With GGA-PBE, we obtain for a neutral missing In atom (next to 3 As and 1 Sb) in ordered In0.6Al0.4As0.6Sb0.4 (Cm) (30-atom supercell) a computed gap between filled and empty levels of 0.000 eV.
Calculations on R8 Si (R-3) ((0001) biaxial strain, ε∥ = -1%) with GGA-PBEsol yield a computed gap between filled and empty levels of 0.000 eV.